Simulation summary

ordered In0.75Al0.25N (space group Pm), (001)-plane biaxial strain: +1.5%; PET-OMAD-S (machine-learned potential); total energy per atom referenced to zero strain 4.858 meV/atom; avg. in-plane stress (+ = tension) 3.635 GPa
TaC (tantalum(IV) carbide) (space group Fm-3m), same cell size and shape as VC; GGA-PBEsol; DOS near EF (about ±0.2 eV) 0.252 states/eV per atom; mean carrier speed at the Fermi energy 11.00 10⁵ m/s
CdY2Se4 (space group P3m1), P3m1 atomic arrangement with 75% mixed pairs; RPBE (remark: doubtful: it includes the strain energy of another functional's geometry); energy relative to the P-6m2 ordering 32.29 meV/atom
mu-Co7Mo6, ε_biax = +1.6% in the (0001) plane, all other strains zero; GGA-PBEsol (remark: doubtful); total energy per atom referenced to zero strain 12.41 meV/atom